Simulation summary

Li5Ga4 (space group P-3m1) | r²SCAN, from the Fermi surface | average unscreened plasma frequency 4.77 eV
AlTi4N3 (space group P63/mmc, #194) | r²SCAN, from the Fermi surface | average unscreened plasma frequency 1.70 eV
LiRuPdGe (space group Pnma) | r²SCAN, from the Fermi surface | average unscreened plasma frequency 4.59 eV
L12 Fe3Ni (space group Pm-3m, #221) | r²SCAN, from the Fermi surface | average unscreened plasma frequency 7.14 eV
Ir4PtBe7 (space group P4/mmm) | r²SCAN+rVV10, from the Fermi surface | average unscreened plasma frequency 6.52 eV
LuNi2B (space group P6222, #180) | r²SCAN, from the Fermi surface | average unscreened plasma frequency 1.83 eV
SrNiSn4 (space group Cmcm, #63) | PBE, from the Fermi surface | average unscreened plasma frequency 4.53 eV
Sr2PbN (space group Cmcm, #63) | r²SCAN, from the Fermi surface | average unscreened plasma frequency 3.67 eV